Relaxed structures from a DFT study of interstitial He at the Si core of the Frank partial of vacancy type in SiC (P63mc)

They can include metastable forms and reference structures, such as a clean host or a free molecule. Learned potentials proposed many of the starting structures, and made any amorphous part.

The defect in the dipole's cell (C360HeSi360, charge -1, net moment 1 μB), relaxed in r2SCAN:
721
Lattice="15.9459 -19.0004 0.0069 16.0182 19.0004 0.1043 0 0 12.3107" pbc="T T T"
Si 21.267 -10.884 0.046
C 15.935 -9.069 0.033
Si 19.468 -8.439 0.048
C 14.188 -6.486 0.047
C 21.25 -8.998 0.052
Si 24.797 -8.033 0.066
C 19.467 -6.556 0.066
Si 15.973 -5.929 0.063
Si 21.22 -5.879 0.072
C 16.016 -4.06 0.093
C 21.218 -4.024 0.09
C 10.701 -3.707 0.064
Si 17.779 -3.44 0.095
Si 22.95 -3.357 0.094
Si 12.54 -3.335 0.095
C 17.852 -1.569 0.123
C 23.041 -1.508 0.118
Si 16.118 -0.935 0.138
Si 21.302 -0.937 0.139
C 8.989 2.868 0.118
C 14.293 3.413 0.148
C 19.507 3.412 0.119
Si 10.734 3.75 0.148
Si 21.277 3.951 0.104
Si 16.034 4.057 0.132
C 10.691 5.609 0.112
Si 7.122 5.749 0.067
C 16.012 5.932 0.109
Si 12.46 6.381 0.112
Si 17.776 6.567 0.099
C 7.13 7.656 0.066
C 12.469 8.26 0.095
C 17.77 8.461 0.084
Si 10.661 8.69 0.088
Si 15.994 9.08 0.087
C 10.662 10.572 0.071
C 12.681 -1.509 0.172
Si 10.973 -0.868 0.225
C 16.113 0.929 0.161
C 21.33 0.901 0.186
Si 19.567 1.541 0.157
Si 14.382 1.552 0.187
C 11.037 0.921 0.283
Si 9.218 1.027 0.394
Si 6.356 0.23 1.228
C 7.993 -3.319 1.41
Si 4.457 -2.306 1.429
C 4.497 -0.357 1.358
C 25.328 0.399 1.45
C 16.801 -16.748 1.49
C 18.629 -14.197 1.529
C 13.249 -14.029 1.516
Si 15.044 -13.483 1.525
C 15.049 -11.564 1.548
C 9.734 -11.099 1.526
Si 13.292 -10.816 1.544
C 7.944 -8.392 1.503
Si 11.512 -8.147 1.542
C 6.162 -5.678 1.482
Si 7.966 -5.227 1.466
C 2.629 -2.902 1.461
Si 0.811 0.327 1.458
C 6.354 2.286 1.484
Si 2.676 2.881 1.482
Si 20.414 -13.517 1.552
C 20.406 -11.588 1.577
Si 18.611 -10.996 1.566
C 18.596 -9.098 1.582
C 13.266 -8.925 1.558
C 23.925 -8.746 1.604
Si 16.827 -8.456 1.578
Si 22.116 -8.309 1.598
C 16.834 -6.568 1.6
C 22.11 -6.446 1.608
C 11.513 -6.264 1.557
Si 18.599 -5.94 1.608
Si 13.332 -5.831 1.589
Si 23.861 -5.724 1.612
C 18.625 -4.07 1.631
C 13.387 -3.982 1.63
C 23.833 -3.917 1.616
Si 15.17 -3.417 1.637
Si 20.373 -3.412 1.634
Si 9.811 -3.01 1.606
Si 25.47 -2.968 1.61
C 29.116 -2.928 1.603
Si 24.193 -1.104 1.558
C 30.938 -0.299 1.593
Si 27.246 0.506 1.593
C 27.398 2.522 1.592
Si 29.212 3.03 1.602
Si 8.04 3.311 1.632
C 22.118 3.335 1.647
Si 23.918 3.74 1.564
C 8.034 5.221 1.618
C 23.951 5.612 1.585
C 18.647 5.925 1.637
Si 25.763 6.002 1.618
Si 9.78 6.102 1.644
Si 15.128 6.539 1.646
Si 20.427 6.489 1.623
C 9.8 7.986 1.628
Si 7.985 8.377 1.607
C 15.124 8.426 1.629
C 20.422 8.378 1.613
Si 23.997 8.715 1.611
Si 13.33 8.949 1.63
Si 18.66 9.071 1.619
C 13.317 10.85 1.615
C 18.643 10.972 1.608
Si 11.508 11.313 1.608
Si 22.202 11.41 1.604
Si 16.859 11.634 1.61
C 11.49 13.233 1.598
C 16.841 13.557 1.598
Si 13.216 14.099 1.601
Si 18.638 14.173 1.587
Si 14.982 16.762 1.587
C 15.262 -1.554 1.676
C 20.444 -1.554 1.668
Si 13.539 -0.913 1.708
Si 18.704 -0.939 1.668
C 13.559 0.928 1.737
C 18.692 0.925 1.684
Si 16.958 1.561 1.689
C 11.678 3.325 1.697
C 16.898 3.439 1.669
Si 13.41 3.993 1.683
Si 18.652 4.047 1.657
C 13.373 5.845 1.654
C 9.943 -1.178 1.794
Si 11.822 1.51 1.796
Si 22.199 1.477 1.803
C 8.759 -0.068 2.044
C 7.281 -0.561 2.614
Si 7.177 -2.512 2.905
Si 3.573 0.306 2.934
Si 24.45 1.246 2.937
C 14.061 -16.688 3.034
Si 15.886 -16.095 3.034
Si 8.845 -7.853 3.042
C 8.828 -5.952 3.022
Si 5.31 -4.95 3.014
C 5.344 -3.005 2.977
C 1.734 -0.323 2.983
C 3.596 2.238 3.011
Si 5.41 2.909 3.033
C 15.925 -14.169 3.06
Si 17.721 -13.555 3.071
Si 12.39 -13.296 3.059
C 17.722 -11.636 3.098
C 12.389 -11.38 3.076
Si 15.946 -10.967 3.093
Si 21.267 -10.886 3.124
Si 10.639 -10.57 3.067
C 15.934 -9.072 3.11
C 21.25 -9 3.131
C 10.6 -8.677 3.074
Si 14.176 -8.363 3.103
Si 19.471 -8.436 3.126
Si 24.8 -8.041 3.148
C 19.473 -6.55 3.144
C 14.188 -6.486 3.125
C 24.8 -6.176 3.148
Si 15.973 -5.929 3.141
Si 21.229 -5.869 3.148
Si 10.655 -5.572 3.095
Si 26.515 -5.252 3.148
C 10.701 -3.707 3.142
Si 22.98 -3.319 3.145
C 26.483 -3.322 3.146
Si 28.161 -2.325 3.141
C 23.137 -1.426 3.127
C 28.104 -0.272 3.134
Si 29.985 0.357 3.127
C 24.726 3.077 3.099
Si 26.556 3.315 3.133
C 5.39 4.872 3.084
Si 7.122 5.748 3.145
Si 23.087 6.306 3.133
C 7.13 7.655 3.144
C 23.082 8.19 3.145
Si 21.326 8.944 3.15
C 10.666 10.568 3.149
C 21.304 10.84 3.143
Si 19.539 11.582 3.144
C 14.146 13.499 3.142
C 19.526 13.505 3.129
Si 15.928 14.191 3.136
C 15.907 16.119 3.126
Si 17.731 16.752 3.106
C 16.015 -4.06 3.171
C 21.239 -4.006 3.162
Si 17.778 -3.439 3.173
Si 12.539 -3.335 3.172
C 17.847 -1.567 3.202
C 12.68 -1.509 3.249
Si 16.115 -0.934 3.216
Si 21.336 -0.912 3.194
C 16.116 0.931 3.233
Si 19.527 1.543 3.237
C 8.989 2.868 3.196
C 14.292 3.413 3.224
C 19.496 3.417 3.196
Si 10.734 3.75 3.225
Si 21.265 3.968 3.182
Si 16.034 4.057 3.207
C 26.614 5.246 3.153
C 10.691 5.609 3.19
C 21.284 5.837 3.162
C 16.012 5.931 3.186
Si 12.461 6.38 3.19
Si 17.776 6.567 3.175
C 12.471 8.258 3.173
C 17.77 8.461 3.161
Si 10.663 8.687 3.165
Si 15.994 9.08 3.164
C 15.974 10.984 3.152
Si 14.174 11.559 3.152
Si 10.972 -0.867 3.303
C 21.235 0.909 3.28
Si 14.384 1.553 3.262
C 11.036 0.921 3.361
Si 9.218 1.027 3.471
Si 6.356 0.23 4.307
C 4.497 -0.358 4.437
Si 7.966 -5.227 4.543
C 7.994 -3.32 4.488
C 2.628 -2.902 4.54
Si 4.456 -2.307 4.507
Si 0.796 0.325 4.533
C 25.294 0.449 4.519
C 16.794 -16.751 4.567
C 18.625 -14.2 4.606
C 13.243 -14.034 4.594
Si 15.038 -13.487 4.602
Si 20.412 -13.518 4.63
C 15.046 -11.568 4.626
C 9.734 -11.101 4.602
Si 18.61 -10.997 4.643
Si 13.289 -10.821 4.62
C 13.264 -8.928 4.634
C 7.944 -8.392 4.58
Si 11.511 -8.147 4.619
C 11.513 -6.264 4.634
C 6.161 -5.678 4.559
Si 24.207 -1.082 4.641
Si 27.193 0.527 4.642
C 6.354 2.286 4.561
Si 2.672 2.878 4.559
Si 23.888 3.778 4.647
C 20.404 -11.59 4.654
C 18.596 -9.098 4.659
C 23.924 -8.75 4.683
Si 16.827 -8.456 4.654
Si 22.117 -8.308 4.674
C 16.836 -6.568 4.676
C 22.112 -6.443 4.684
Si 18.601 -5.938 4.684
Si 13.331 -5.831 4.666
Si 23.861 -5.714 4.683
C 18.63 -4.068 4.705
C 13.386 -3.982 4.707
C 23.834 -3.898 4.682
Si 15.169 -3.417 4.714
Si 20.381 -3.408 4.704
Si 9.811 -3.01 4.684
Si 25.477 -2.96 4.685
C 29.108 -2.929 4.683
C 20.466 -1.552 4.725
Si 18.712 -0.938 4.737
C 30.906 -0.303 4.665
C 27.382 2.521 4.67
Si 29.196 3.026 4.678
Si 8.04 3.311 4.71
C 22.1 3.348 4.723
C 16.893 3.44 4.747
Si 18.644 4.051 4.732
C 8.034 5.221 4.696
C 23.941 5.636 4.669
C 13.374 5.845 4.732
C 18.644 5.929 4.715
Si 25.76 5.996 4.69
Si 9.781 6.102 4.722
Si 15.129 6.539 4.723
Si 20.422 6.5 4.7
C 9.801 7.986 4.707
Si 7.985 8.375 4.686
C 15.125 8.426 4.707
C 20.42 8.386 4.691
Si 23.996 8.715 4.687
Si 13.332 8.947 4.708
Si 18.659 9.073 4.697
C 13.319 10.848 4.693
C 18.641 10.974 4.686
Si 11.509 11.308 4.688
Si 22.201 11.409 4.681
Si 16.858 11.635 4.688
C 11.492 13.223 4.681
C 16.839 13.557 4.677
Si 13.214 14.097 4.681
Si 18.637 14.173 4.666
Si 14.971 16.759 4.665
C 15.258 -1.553 4.752
Si 13.537 -0.912 4.784
C 13.559 0.929 4.812
C 18.671 0.924 4.768
Si 22.202 1.481 4.823
Si 16.946 1.562 4.771
C 11.678 3.325 4.775
Si 13.41 3.993 4.76
C 9.943 -1.178 4.872
Si 11.822 1.51 4.872
C 8.76 -0.068 5.122
C 7.281 -0.562 5.692
Si 7.177 -2.512 5.982
Si 3.569 0.305 6.01
Si 24.468 1.259 6.006
C 14.052 -16.688 6.11
Si 15.881 -16.096 6.11
C 15.922 -14.17 6.137
Si 17.719 -13.555 6.148
Si 12.388 -13.296 6.135
Si 10.639 -10.571 6.143
Si 8.844 -7.854 6.12
C 8.827 -5.953 6.099
Si 5.31 -4.951 6.092
C 5.344 -3.005 6.055
C 1.724 -0.324 6.058
C 3.595 2.238 6.088
Si 5.41 2.908 6.109
C 17.721 -11.637 6.175
C 12.389 -11.38 6.155
Si 15.945 -10.968 6.169
Si 21.267 -10.886 6.201
C 15.934 -9.073 6.186
C 21.25 -9 6.207
C 10.599 -8.677 6.151
Si 14.175 -8.364 6.179
Si 19.471 -8.436 6.202
Si 24.799 -8.041 6.222
C 19.472 -6.551 6.22
C 14.188 -6.487 6.202
C 24.798 -6.176 6.219
Si 15.973 -5.929 6.217
Si 21.228 -5.871 6.224
Si 10.655 -5.572 6.173
Si 26.513 -5.253 6.226
C 16.015 -4.06 6.246
C 21.236 -4.01 6.236
C 10.701 -3.707 6.219
Si 17.777 -3.439 6.247
Si 22.975 -3.324 6.214
C 26.48 -3.326 6.225
Si 28.149 -2.317 6.22
C 23.123 -1.432 6.189
C 28.067 -0.262 6.207
Si 29.961 0.359 6.204
C 24.711 3.094 6.175
Si 26.547 3.323 6.205
Si 21.249 3.983 6.25
C 5.39 4.872 6.161
C 26.611 5.251 6.23
Si 7.122 5.748 6.223
C 21.279 5.849 6.239
Si 23.079 6.323 6.212
C 7.13 7.655 6.222
C 23.079 8.201 6.224
C 17.771 8.463 6.24
Si 10.663 8.688 6.244
Si 21.324 8.948 6.229
Si 15.994 9.08 6.243
C 10.665 10.569 6.23
C 21.303 10.842 6.222
C 15.973 10.985 6.23
Si 14.172 11.561 6.231
Si 19.538 11.583 6.222
C 14.142 13.503 6.223
C 19.526 13.505 6.207
Si 15.925 14.193 6.215
C 15.901 16.121 6.204
Si 17.726 16.752 6.183
Si 12.539 -3.334 6.25
C 17.845 -1.568 6.269
C 12.681 -1.509 6.327
Si 16.113 -0.934 6.289
Si 21.33 -0.915 6.261
C 16.106 0.931 6.312
C 21.247 0.911 6.335
Si 19.522 1.545 6.304
Si 14.378 1.553 6.341
C 8.99 2.868 6.273
C 14.291 3.413 6.303
C 19.488 3.419 6.272
Si 10.735 3.75 6.303
Si 16.033 4.058 6.286
C 10.692 5.609 6.268
C 16.012 5.932 6.265
Si 12.461 6.38 6.268
Si 17.776 6.568 6.254
C 12.471 8.258 6.25
Si 10.973 -0.867 6.381
C 11.038 0.921 6.439
Si 9.219 1.027 6.55
Si 6.356 0.23 7.383
C 4.496 -0.357 7.512
C 16.796 -16.749 7.641
C 6.162 -5.678 7.637
Si 7.966 -5.227 7.621
C 7.994 -3.319 7.565
C 2.628 -2.902 7.616
Si 4.456 -2.307 7.584
Si 0.791 0.328 7.609
C 25.245 0.453 7.62
C 6.354 2.286 7.639
Si 2.673 2.879 7.635
C 18.627 -14.199 7.682
C 13.242 -14.031 7.672
Si 15.039 -13.484 7.68
Si 20.413 -13.517 7.707
C 15.047 -11.566 7.704
C 20.405 -11.588 7.732
C 9.735 -11.097 7.679
Si 18.611 -10.996 7.719
Si 13.289 -10.819 7.697
C 18.596 -9.098 7.735
C 13.265 -8.927 7.711
Si 16.827 -8.456 7.73
C 7.943 -8.392 7.66
Si 11.511 -8.147 7.696
C 11.513 -6.264 7.712
Si 13.332 -5.83 7.743
C 23.83 -3.915 7.749
Si 24.172 -1.108 7.704
C 30.895 -0.297 7.743
Si 27.177 0.554 7.733
C 27.376 2.53 7.743
Si 23.88 3.805 7.715
C 23.938 5.651 7.744
Si 18.637 14.173 7.743
Si 14.966 16.765 7.744
C 23.924 -8.745 7.762
Si 22.115 -8.309 7.751
C 16.834 -6.569 7.752
C 22.109 -6.446 7.761
Si 18.599 -5.941 7.761
Si 23.86 -5.723 7.755
C 18.624 -4.072 7.781
C 13.387 -3.981 7.785
Si 15.171 -3.417 7.791
Si 20.372 -3.416 7.774
Si 9.811 -3.01 7.762
Si 25.465 -2.967 7.758
C 29.098 -2.916 7.765
C 15.263 -1.553 7.831
C 20.439 -1.56 7.781
Si 18.697 -0.939 7.805
C 18.664 0.926 7.838
Si 16.94 1.562 7.846
Si 29.197 3.031 7.754
Si 8.04 3.311 7.787
C 16.892 3.44 7.827
C 22.085 3.373 7.789
Si 13.41 3.993 7.839
Si 18.645 4.051 7.813
C 8.034 5.221 7.774
C 13.373 5.845 7.81
C 18.645 5.929 7.795
Si 25.76 6.003 7.767
Si 9.781 6.102 7.799
Si 15.129 6.539 7.802
Si 20.424 6.497 7.783
C 9.8 7.986 7.784
Si 7.985 8.377 7.764
C 15.123 8.427 7.785
C 20.421 8.384 7.773
Si 23.995 8.715 7.767
Si 13.33 8.95 7.786
Si 18.659 9.073 7.776
C 13.315 10.852 7.772
C 18.642 10.974 7.764
Si 11.506 11.316 7.77
Si 22.201 11.41 7.759
Si 16.858 11.635 7.766
C 11.484 13.238 7.768
C 16.84 13.557 7.754
Si 13.209 14.105 7.762
C 9.944 -1.177 7.95
Si 13.539 -0.913 7.863
C 13.56 0.929 7.894
Si 22.121 1.517 7.885
C 11.678 3.325 7.853
Si 11.823 1.51 7.952
C 8.76 -0.068 8.2
C 7.281 -0.561 8.769
Si 24.266 1.328 8.952
C 5.344 -3.005 9.132
Si 7.177 -2.512 9.06
C 1.728 -0.322 9.132
Si 3.571 0.306 9.086
C 14.069 -16.671 9.184
Si 15.892 -16.089 9.185
C 15.929 -14.163 9.214
Si 17.724 -13.552 9.224
Si 12.392 -13.289 9.215
C 12.389 -11.376 9.233
Si 15.949 -10.963 9.245
Si 10.639 -10.569 9.222
C 10.599 -8.677 9.23
Si 8.845 -7.853 9.199
C 8.828 -5.952 9.177
Si 5.311 -4.95 9.169
C 23.047 -1.51 9.22
C 3.595 2.239 9.165
Si 5.41 2.909 9.187
C 24.712 3.096 9.232
C 5.39 4.873 9.238
C 17.724 -11.634 9.252
Si 21.267 -10.884 9.279
C 15.935 -9.07 9.263
C 21.25 -8.998 9.286
Si 14.176 -8.362 9.256
Si 19.468 -8.439 9.28
Si 24.796 -8.032 9.304
C 19.467 -6.556 9.298
C 14.188 -6.485 9.279
C 24.792 -6.161 9.304
Si 15.973 -5.929 9.294
Si 21.22 -5.879 9.301
Si 10.655 -5.572 9.25
Si 26.502 -5.229 9.314
C 16.016 -4.06 9.325
C 21.219 -4.024 9.312
C 10.701 -3.707 9.297
Si 17.779 -3.44 9.326
Si 22.952 -3.358 9.274
Si 12.54 -3.335 9.328
C 26.45 -3.28 9.323
Si 28.148 -2.299 9.31
Si 21.288 -0.937 9.314
C 28.061 -0.21 9.316
Si 29.966 0.38 9.292
Si 26.556 3.331 9.277
Si 21.262 3.97 9.341
C 26.611 5.254 9.306
C 10.691 5.609 9.346
Si 7.122 5.749 9.3
C 21.284 5.836 9.327
C 16.012 5.932 9.343
Si 23.085 6.311 9.301
Si 12.46 6.381 9.345
Si 17.776 6.567 9.334
C 7.13 7.656 9.299
C 23.081 8.192 9.307
C 12.469 8.26 9.328
C 17.77 8.462 9.318
Si 10.661 8.69 9.321
Si 21.325 8.946 9.31
Si 15.994 9.08 9.321
C 10.661 10.573 9.307
C 21.304 10.84 9.301
C 15.973 10.985 9.307
Si 14.173 11.562 9.307
Si 19.539 11.582 9.3
C 14.145 13.503 9.298
C 19.527 13.505 9.284
Si 15.927 14.193 9.291
C 15.904 16.122 9.278
Si 17.729 16.753 9.259
C 17.852 -1.567 9.352
C 12.682 -1.509 9.405
Si 16.118 -0.934 9.37
C 16.115 0.931 9.396
C 21.207 0.897 9.393
Si 19.503 1.542 9.38
Si 14.383 1.552 9.422
C 8.989 2.868 9.351
C 14.292 3.413 9.382
C 19.493 3.416 9.355
Si 10.734 3.75 9.381
Si 16.034 4.057 9.366
Si 10.973 -0.867 9.458
He 25.835 -0.816 9.468
C 11.037 0.921 9.517
Si 9.218 1.027 9.627
Si 6.356 0.23 10.461
C 7.994 -3.319 10.643
C 4.496 -0.357 10.59
C 16.8 -16.746 10.72
C 7.944 -8.392 10.738
C 6.162 -5.678 10.715
Si 7.966 -5.227 10.699
C 2.629 -2.901 10.693
Si 4.456 -2.306 10.661
Si 0.803 0.329 10.683
C 23.887 0.722 10.71
C 6.354 2.287 10.716
Si 2.675 2.881 10.713
C 18.628 -14.196 10.76
C 13.267 -14 10.75
Si 15.055 -13.467 10.757
Si 20.414 -13.517 10.785
C 15.056 -11.554 10.781
C 20.406 -11.588 10.81
C 9.733 -11.1 10.757
Si 18.611 -10.996 10.798
Si 13.294 -10.814 10.774
C 18.595 -9.099 10.814
C 13.266 -8.924 10.789
C 23.923 -8.745 10.838
Si 16.826 -8.456 10.809
Si 22.117 -8.303 10.83
Si 11.512 -8.146 10.774
C 16.833 -6.569 10.831
C 22.111 -6.435 10.841
C 11.513 -6.264 10.79
Si 18.598 -5.941 10.84
Si 13.332 -5.83 10.821
Si 23.861 -5.694 10.841
C 23.821 -3.867 10.843
Si 9.811 -3.01 10.839
C 29.111 -2.92 10.836
Si 23.875 -1.097 10.829
C 30.919 -0.295 10.814
C 27.444 2.623 10.821
Si 29.243 3.074 10.827
Si 23.915 3.748 10.813
C 23.945 5.614 10.833
Si 25.761 6 10.846
Si 7.984 8.378 10.841
Si 23.996 8.715 10.846
C 13.316 10.851 10.848
C 18.642 10.973 10.842
Si 11.507 11.316 10.843
Si 22.202 11.41 10.837
Si 16.859 11.634 10.843
C 11.489 13.236 10.836
C 16.841 13.557 10.83
Si 13.214 14.103 10.835
Si 18.638 14.173 10.82
Si 14.977 16.766 10.817
C 18.626 -4.071 10.861
C 13.387 -3.981 10.862
Si 15.171 -3.417 10.869
Si 20.377 -3.417 10.861
Si 25.438 -2.873 10.865
C 15.263 -1.553 10.909
C 20.458 -1.557 10.883
Si 13.54 -0.913 10.941
Si 18.708 -0.942 10.895
C 18.687 0.923 10.934
Si 22.138 1.433 10.912
Si 16.953 1.56 10.934
Si 8.04 3.311 10.865
C 11.678 3.325 10.931
C 22.126 3.298 10.871
C 16.897 3.438 10.906
Si 13.41 3.993 10.917
Si 18.649 4.048 10.894
C 8.033 5.222 10.851
C 13.373 5.846 10.887
C 18.646 5.926 10.874
Si 9.78 6.103 10.877
Si 15.128 6.539 10.88
Si 20.425 6.493 10.863
C 9.799 7.987 10.862
C 15.123 8.427 10.863
C 20.421 8.381 10.851
Si 13.329 8.95 10.863
Si 18.659 9.072 10.854
C 9.944 -1.178 11.027
Si 27.292 0.665 10.968
C 13.559 0.929 10.971
Si 11.823 1.51 11.029
C 8.759 -0.068 11.277
C 7.281 -0.561 11.846
Si 25.072 1.186 12.048
Si 7.177 -2.512 12.137
Si 5.311 -4.95 12.247
C 5.344 -3.005 12.21
C 1.732 -0.321 12.211
Si 3.573 0.307 12.164
C 3.596 2.24 12.243
C 14.075 -16.675 12.265
Si 15.895 -16.087 12.267
C 15.931 -14.162 12.292
Si 17.725 -13.551 12.304
Si 12.407 -13.276 12.292
C 17.724 -11.633 12.331
C 12.395 -11.368 12.31
Si 15.95 -10.962 12.326
Si 10.64 -10.57 12.3
C 10.6 -8.677 12.307
Si 14.176 -8.363 12.335
Si 8.845 -7.853 12.276
C 8.828 -5.952 12.255
Si 10.655 -5.572 12.328
Si 5.41 2.909 12.265
C 24.78 3.03 12.321
C 5.39 4.873 12.316
Si 17.731 16.754 12.337
C 24.795 -6.162 12.376
Si 26.511 -5.234 12.376
C 26.475 -3.291 12.374
Si 28.175 -2.308 12.377
C 28.188 -0.252 12.405
Si 30.02 0.365 12.372
Si 26.601 3.383 12.374
C 26.628 5.281 12.391
C 21.29 5.824 12.394
Si 23.089 6.305 12.374
C 23.082 8.189 12.382
Si 21.327 8.945 12.386
C 21.305 10.84 12.378
C 15.974 10.984 12.385
Si 14.174 11.561 12.384
Si 19.539 11.582 12.377
C 14.146 13.501 12.374
C 19.527 13.505 12.362
Si 15.928 14.192 12.368
C 15.907 16.121 12.355
